DFT results

crystal & space group & method & remark & result \\
\hline
ScIrGa intermetallic & P-62m, hexagonal & r2SCAN & - & states at the Fermi level per eV per atom of its element (Sc 3d) 0.67; states at the Fermi level per eV per atom of its element (Ir 5d) 0.38; states at the Fermi level per eV per atom of its element (Ga 4s) 0.042; states at the Fermi level per eV per atom of its element (Ga 4p) 0.51 \\
V6O5F19 & Cm & r²SCAN+U+rVV10 & - & elastic constant (C44) 28.5 GPa; elastic constant (C55) 33.1 GPa; elastic constant (C66) 27.4 GPa; elastic constant (C15) 14.2 GPa; elastic constant (C25) -0.1 GPa; elastic constant (C35) 16.3 GPa \\
Ba2PtGa3 intermetallic & Fmmm, orthorhombic & r2SCAN & - & resistivity times mean free path along worst axis 60.5 ×10⁻¹⁶ Ω m² \\
BiInTe & Pnma & HSE06 & - & calculated band gap 0.96 eV \\
strontium rhodium bromide (Sr2Rh2Br) & P63/mmc, hexagonal & r²SCAN+rVV10 & - & interband ε2 (3 eV) 7.1; interband ε2 (5 eV) 3.7 \\
C16H18CuN4O12 & P-1 & r²SCAN+rVV10 & - & electron effective mass 4.00 m_e \\
pyrite-type NiS2 & Pa-3 & r2SCAN & - & elastic constant (C11) 189 GPa; elastic constant (C12) 46.0 GPa; elastic constant (C44) 68.9 GPa \\
Ba12Pt5Au & C2/m & r²SCAN+rVV10 & - & states at the Fermi level per eV per atom of its element (Ba 5d) 0.53; states at the Fermi level per eV per atom of its element (Pt 5d) 0.037; states at the Fermi level per eV per atom of its element (Au 5d) 0.013 \\
Ba1 Sb1 Te3 & P212121, orthorhombic & r²SCAN+rVV10 & - & shear modulus 16.7 GPa; Young's modulus 41.9 GPa; Poisson ratio 0.25; density 6.00 g/cm³; hydrostatic bulk modulus 27.5 GPa; universal anisotropy index 0.94 \\
Mn2Pt5Cu intermetallic & I4/mmm, tetragonal & r2SCAN & metallic, and in good metals electrons carry most of the heat & bulk over shear modulus 2.28; longitudinal sound speed 4.56 km/s; transverse sound speed 2.40 km/s; mean sound speed 2.69 km/s; Debye temperature 327 K; minimum lattice thermal conductivity 0.87 W/(m K) \\
Rb2K2HgBi2 intermetallic & R-3m, rhombohedral & r²SCAN+rVV10 & - & electron density of states mass 0.22 m_e; effective density of conduction states at 300 K 2.6e+18 per cm³; distance to the next conduction band 1.53 eV; hole mass 2.0 m_e; hole density of states mass 5.2 m_e; effective density of valence states at 300 K 3e+20 per cm³ \\
MnRhGe & Ima2 & r2SCAN & - & elastic constant (C44) 65.7 GPa; elastic constant (C55) 72.6 GPa; elastic constant (C66) 74.4 GPa \\
VPd6Ag intermetallic & P4/mmm, tetragonal & r2SCAN & - & mean Bader basin volume (V) 9.9 Å³; mean Bader basin volume (Pd) 15.8 Å³; mean Bader basin volume (Ag) 15.1 Å³ \\
Na4ZrMo4O16 & I41/a & r2SCAN & - & bulk modulus 54 GPa \\
Ca7Mg intermetallic & I4/mmm, tetragonal & r2SCAN & - & bulk modulus 19 GPa \\
I1 O8 Sc2 Y1 & Cmmm, orthorhombic & HSE06 & - & calculated band gap 3.29 eV \\